According to r2SCAN on r2SCAN+rVV10 geometries, the adsorbed product of the step O-H* + SiMe3Cl → O-SiMe3* + HCl on α-cristobalite SiO2(101) with 4.9 single silanols per nm² (coverage 0.61 per nm²) (remark: the product may have lower forms) has a shift of the vacuum level by the adsorbate (relative to the adsorbate-free surface) of -0.27 eV.

At the r2SCAN on r2SCAN+rVV10 geometries level, intact adsorbed Mo(CO)6 on clean monoclinic HfO2(-111) slab (coverage 0.76 per nm²) shows a shift of the vacuum level by the adsorbate (relative to the adsorbate-free surface) of 0.57 eV.

At the r2SCAN on r2SCAN+rVV10 geometries level, the adsorbed product of the step Si-H* + HfCl4 → Si-HfCl3* + HCl on Si(100)-(2×1), with one H on each dimer atom (coverage 0.85 per nm²) (remark: the product may have lower forms) shows a shift of the vacuum level by the adsorbate (relative to the adsorbate-free surface) of 0.10 eV.

At the r2SCAN on r2SCAN+rVV10 geometries level, reacted HF (split into F (on Al) and H (on O)) on Al2O3 (amorphous, 7.2 surface OH per nm²) (coverage 0.90 per nm²) (remark: one small patch, and a learned potential made the glass; the surface is metastable, as it has a lower form; other products may be lower) shows a shift of the vacuum level by the adsorbate (relative to the adsorbate-free surface) of -0.08 eV.